A sheet of Sb2S3 (-1.5% biaxial strain in its plane) was studied in optB88-vdW, where its ionisation energy equals 5.59 eV.
AlGa2As3 (Imm2, orthorhombic) (-1% (001) biaxial strain) was studied in GLLB-SC, where its direction-averaged hole mass mh (harmonic mean) equals 0.177 m0.
ordered Hf0.5Ti0.5GeSi (F222, orthorhombic) was studied in r²SCAN, where its average volume per atom equals 15.9 A^3/atom.
Ge2Sc2Te5 (P-3m1, trigonal) (P-3m1 ordering, 0% unlike pairs) was studied in PET-OMat-S (machine-learned potential) (remark: doubtful: it includes the strain energy of another functional's geometry), where its total energy minus that of the P-3m1 configuration in which 29% of pairs are unlike equals 58.70 meV atom⁻¹.